| Compound | System | Theory | Remark | Result |
|---|---|---|---|---|
| C at the Σ7 (111) twist grain boundary in fcc Cu | interstitial segregant, 2.58 atoms/nm² of boundary | PBEsol + Landauer transport | the same calculation in r2SCAN missed its lab check on pure metals' clean boundaries; the solute changed the boundary's structure; may not be converged | specific resistance added to the clean boundary's 0.281 fΩ m²; specific resistance 0.387 fΩ m²; mean electron reflection probability 30.1 %; Landauer conductance per area 0.7777 ×10¹⁵ S/m² |
| S-decorated asymmetric Σ75 (3 4̄ 0)/(2 1̄1 10) GB (52.2°) in fcc Ir | lowest-energy decoration found, 3.61 solute atoms per nm² | PBEsol + Landauer transport | the same calculation in r2SCAN missed its lab check on pure metals' clean boundaries; the solute changed the boundary's structure | specific resistance added to the clean boundary's 0.106 fΩ m²; specific resistance 0.678 fΩ m²; mean electron reflection probability (incident from the (3 -4 0) grain) 58.4 %; mean electron reflection probability (incident from the (2 -11 10) grain) 57.8 %; Landauer conductance per area 0.8567 ×10¹⁵ S/m² |
| Al at the Σ3 (112)[11̄0] coherent twin boundary in bcc Mo | solute in place of Mo, solute density per area 1.37 nm⁻² | r2SCAN + Landauer transport | this method missed its lab check on pure metals' clean boundaries; the solute hardly binds there; the solute's site lies off the boundary plane; may not be converged | specific resistance added to the clean boundary's 0.086 fΩ m²; specific resistance 0.747 fΩ m²; mean electron reflection probability 47.2 %; Landauer conductance per area 0.6327 ×10¹⁵ S/m² |
| interstitial C at the asymmetric 86° grain boundary (8 -9 1 5)/(4 -3 -1 -15) in hcp Ru | site ranked 53 of 84 from the most stable by a learned potential, 0.97 solute atoms per nm² | r2SCAN + Landauer transport | this method missed its lab check on pure metals' clean boundaries | specific resistance added to the clean boundary's 0.017 fΩ m²; specific resistance 0.831 fΩ m²; mean electron reflection probability (incident from the (8 -9 1 5) grain) 54.8 %; mean electron reflection probability (incident from the (4 -3 -1 -15) grain) 60.6 %; Landauer conductance per area 0.6940 ×10¹⁵ S/m² |
| Cl substituting for Si at the (131) twin boundary in C54 TiSi2 | 1.37 solute atoms per nm², with a the shortest axis and c the longest | LAK + Landauer transport | the same calculation in r2SCAN missed its lab check on pure metals' clean boundaries; may not be converged | specific resistance added to the clean boundary's 0.020 fΩ m²; specific resistance 1.93 fΩ m²; mean electron reflection probability 54.8 %; Landauer conductance per area 0.2839 ×10¹⁵ S/m² |
| H interstitial at the (101)[010] symmetric tilt GB of θ-CuAl₂ | number of solute atoms per unit GB area = 1.08 nm⁻² | LAK + Landauer transport | the same calculation in r2SCAN missed its lab check on pure metals' clean boundaries; a lower structure of the clean boundary exists | specific resistance added to the clean boundary's 0.060 fΩ m²; specific resistance 0.738 fΩ m²; mean electron reflection probability 41.4 %; Landauer conductance per area 0.5611 ×10¹⁵ S/m² |
| NiAl (CsCl prototype) with Al replaced by Mg at the Σ5 [001](310) STGB | number of solute atoms per unit GB area = 1.29 nm⁻² | r2SCAN + Landauer transport | this method missed its lab check on pure metals' clean boundaries; may not be converged | specific resistance added to the clean boundary's -0.006 fΩ m²; specific resistance 0.568 fΩ m²; mean electron reflection probability 36.2 %; Landauer conductance per area 0.6379 ×10¹⁵ S/m² |
| interstitial N at the Σ3 (111)[1-10] symmetric tilt grain boundary in CsCl-type RuAl | 1.62 solute atoms per nm² | PBEsol + Landauer transport | the same calculation in r2SCAN missed its lab check on pure metals' clean boundaries; the solute hardly binds there; the solute's site lies off the boundary plane; may not be converged | specific resistance added to the clean boundary's -0.22 fΩ m²; specific resistance 1.28 fΩ m²; mean electron reflection probability 63.9 %; Landauer conductance per area 0.4997 ×10¹⁵ S/m² |
| Ti at the Σ5(001) twist GB in fcc Rh | solute in place of Rh, solute density per area 1.38 nm⁻² | PBEsol + Landauer transport | the same calculation in r2SCAN missed its lab check on pure metals' clean boundaries; may not be converged | specific resistance added to the clean boundary's 0.050 fΩ m²; specific resistance 0.472 fΩ m²; mean electron reflection probability 52.7 %; Landauer conductance per area 1.118 ×10¹⁵ S/m² |
| interstitial O at the Σ9 (221)[1-10] symmetric tilt grain boundary in fluorite CoSi2 | number of solute atoms per unit GB area = 0.79 nm⁻² | LAK + Landauer transport | the same calculation in r2SCAN missed its lab check on pure metals' clean boundaries; may not be converged | specific resistance added to the clean boundary's -0.1 fΩ m²; specific resistance 1.95 fΩ m²; mean electron reflection probability 61.2 %; Landauer conductance per area 0.3130 ×10¹⁵ S/m² |
| H-decorated Σ11 (113)[11̄0] STGB of FCC Al | interstitial segregant, 7.56 atoms/nm² of boundary | LAK + Landauer transport | the same calculation in r2SCAN missed its lab check on pure metals' clean boundaries; may not be converged | specific resistance added to the clean boundary's 0.094 fΩ m²; specific resistance 0.455 fΩ m²; mean electron reflection probability 39.1 %; Landauer conductance per area 0.8596 ×10¹⁵ S/m² |
| S-for-Si substitution at the (111) twin boundary of MnP-structure NiSi | number of solute atoms per unit GB area = 0.88 nm⁻² | PBEsol + Landauer transport | the same calculation in r2SCAN missed its lab check on pure metals' clean boundaries; may not be converged | specific resistance added to the clean boundary's 0.020 fΩ m²; specific resistance 1.49 fΩ m²; mean electron reflection probability 48.1 %; Landauer conductance per area 0.3225 ×10¹⁵ S/m² |